Computed values

r2SCAN+SOC gives a neutral V_Nb center (4-fold site) in Nb5Ge2Sb [I4/mcm] (pure-element reservoirs, 32-atom supercell) (remark: doubtful: it includes the strain energy of another functional's geometry) a defect formation energy of 1.62 eV.

HSE06 gives MgBeSe2(010) [Cm] (thickness t = 3.8 Å) a mean distance to the nearest neighbour of 2.226 Å, a distance between the film's outermost nuclei of 2.807 Å and a shortest distance between two atoms of 2.118 Å.

r2SCAN+rVV10 gives a neutral sulfur-on-rhenium antisite defect (site 1 of 2) in Mo3Re2S7Te3 [Cm] (30-atom cell) a mean outward shift of the defect site's first shell of neighbours of 0.137 Å and a largest shift of a host atom of 0.319 Å.

SCC-DFTB (tight binding) gives 4H-Ag(11-20) (thickness t = 7.2 Å) a density of states within about 0.2 eV of the Fermi level of 0.232 states/eV per atom.